Calculated properties

r2SCAN+D3(BJ)-ATM gives N_C in Ti2GaC MAX phase in #194 (1 out of 8) a substitution energy of -2.13 eV. r2SCAN+SOC predicts that Pb substituting for Ge in Cu2GeS3 in Imm2 (1 in 5) (remark: doubtful: it includes the strain energy of another functional's geometry) has a substitution energy of 0.73 eV. rVV10 predicts that Te_I in Zr2IBr5 in #38 (1 out of 4) has a substitution energy of 0.67 eV. DFT-LDA gives F substituting for C in CuBC4N4 in P-43m (1 in 16) (remark: doubtful: it includes the strain energy of another functional's geometry) a substitution energy of 1.60 eV. r2SCAN+rVV10 gives Cs substituting for Ba in Ba3NiO4 in R-3c (1 in 12) a substitution energy of 3.37 eV. r2SCAN meta-GGA gives Cr_Fe (site 2 of 2) in MnFe3Al4 in #123 (1 out of 12) (remark: doubtful: the cells may be in different spin or electronic states, so their differences needn't come from the stated change) a substitution energy of -0.36 eV. PET-OMat-S (machine-learned potential) predicts that Pt_Si in B2 ruthenium monosilicide (1 out of 16) has a substitution energy of 1.98 eV. DFT (PBEsol) gives Fe_Mn in La2MnPt4Si3 in #115 (1 out of 4) (remark: not the ground state) a substitution energy of -0.02 eV.